Simulation summary

Crystal	System	Method	Remark	ω_harm (intensity-weighted mean) [cm⁻¹]
alpha-cristobalite SiO2 (101) surface carrying 4.9 × 10¹⁴ single silanols/cm²	band of the antisymmetric C-H stretch of CH3 bonded to Si (6 modes per cell) at the reacting site before the step O-SiMe3* + Si2Cl6 → O-Si(SiCl3)Cl2* + SiMe3Cl (earlier: SiMe3(NMe2) binds at O-H and loses NMe2 as HNMe2; SiCl3 = trichlorosilyl), simulation cell of 1.6 nm²	DFT (PBEsol)	such values missed their lab check in r2SCAN+rVV10	3036